First-principles data

AM05 gives MgPbSi2Sb4 (I-4) (remark: doubtful: it relaxed to a cell whose proportions differ from the given one's by over 8%) a volume of 31.4 Å3/atom.
PET-OMat-S (machine-learned potential) predicts that Cs2Ac2SeS3 (Pm) has a volume of 36.4 Å3/atom.
DFT-PBEsol gives La2GaFeO6 (R-3) (remark: not the ground state) a lowest Γ-point phonon frequency excluding acoustic modes (imaginary reported as negative) of -34.38 cm-1.
WC predicts that TaGa (Cmmm) has an average electron speed at the Fermi level of 5.758 10⁵ m/s, a free-carrier plasma energy averaged over all directions of 5.282 eV and a (ρλ)_avg over directions of 12.94 10⁻¹⁶ Ω m².
rSCAN gives ZrTiPd (P4/nmm) (biaxially strained by +0.8% in the (001) plane) a density of electronic states g(E) within roughly 0.2 eV on either side of the Fermi level of 0.764 states/eV per atom.
DFT-r2SCAN gives Mn3HgSe2Te2 (P3m1) (remark: not the ground state) a lowest Γ-point phonon frequency excluding acoustic modes (imaginary reported as negative) of 21.66 cm-1.
DFT-PBEsol predicts that TlSbF6 (C2/m) has a unit-cell parameter a of 8.229 Å, a length of lattice vector b of 7.055 Å, a c-axis lattice parameter of 5.789 Å, a D_calc of 4.729 g/cc, a mean nearest-neighbour distance of 2.020 Å and a β angle of the conventional unit cell of 113.1 °.
DFT-r2SCAN predicts that V3CrB8 (P6/mmm) has a volume of 7.8 Å3/atom.
r²SCAN-L gives Cu2SiSe2Te (Imm2) (remark: doubtful: it includes the strain energy of another functional's geometry) a formation energy per atom of -0.24 eV/atom.
DFT (LDA) gives Sr2Mn2OTe2F2 (I4/mmm) a largest on-site spin moment of 4.027 Bohr magnetons.
DFT-HSE06 predicts that Ru2CuAl6 (P-3m1) has a density of electronic states g(E) within roughly 0.2 eV on either side of the Fermi level of 0.351 states/eV per atom.
DFT-r2SCAN gives ZrNbRuC (P6_3mc) a density of electronic states g(E) within roughly 0.2 eV on either side of the Fermi level of 0.508 states/eV per atom.
LAK predicts that NiTa (P4/nmm) has a volume of 14.9 Å3/atom.
GFN1-xTB (tight binding) gives Ga2AsP (P-4m2) (SL with (m, n) = (4, 4)) a volume of 23.2 Å3/atom.
r²SCAN-L gives Sn2SiGeO8 (I-4m2) an orientationally averaged effective hole mass (harmonic average) of 2.859 m0.
TM predicts that ScGaAlN3 (P3m1) (+1.5% biaxial strain in the (0001) plane) has a volume of 10.0 Å3/atom.
DFT-PBEsol predicts that Au3Ag2In (P-6m2) (sheared by +2.25% between the [11-20] and [0001] axes) (remark: without LO-TO splitting) has a highest optical phonon frequency at Γ of 168 cm-1.
DFT-r2SCAN gives Nb2TaMo2 (I4/mmm) a density of electronic states g(E) within roughly 0.2 eV on either side of the Fermi level of 0.770 states/eV per atom, a free-carrier plasma energy averaged over all directions of 7.560 eV, an intraband plasma energy for polarisation parallel to the basal plane of 7.889 eV, an unscreened plasma frequency along c of 6.853 eV, a (ρλ)_avg over directions of 6.335 10⁻¹⁶ Ω m² and a (ρλ)_ab of 5.893 10⁻¹⁶ Ω m².
r²SCAN+D3(BJ) predicts that Ga3Al3P2Sb4 (P3m1) (remark: doubtful: it includes the strain energy of another functional's geometry) has a formation energy per atom of -0.26 eV/atom.
PET-OMat-S (machine-learned potential) predicts that HfTi2N2 (Immm) (at a pressure of 10 GPa) (remark: without LO-TO splitting) has a highest optical phonon frequency at Γ of 634 cm-1.
DFT-HSE06 gives La2PSb (R-3m) a volume of 31.0 Å3/atom.
HISS gives YSc3C2Se2 (P3m1) (remark: doubtful) a calculated E_g (direct) of 1.614 eV.
PET-OMAD-S+D3(BJ) (machine-learned potential) predicts that ScSiSe3 (R-3) has a volume of 22.0 Å3/atom.
mBEEF predicts that LiZrIrSn (F-43m) has a formation energy per atom of -0.91 eV/atom.